Computed values

A Zn atom (bonded to 3 O and 1 H; to 5 O without the defect; 1.63 Å from the defect) at an O vacancy holding one H (charge -1; as H on metal; the missing O was bonded to 1 In, 1 Ga and 1 Zn; nearest metals Zn at 1.6 Å, Ga at 2.1 Å, In at 2.7 Å, In at 3.6 Å and In at 3.7 Å) in low-density a-InGaZnO4 (ρ = 5.24 g/cm³) was studied in HSE06 on r2SCAN geometries (remark: such values missed their lab check; a learned potential made the glass; metals trap two of the electrons, and in HSE06 such forms are almost never as stable as charge +1; includes a lasting rearrangement of the glass), where its quadrupole coupling C_Q of ⁶⁷Zn equals -24.2 MHz.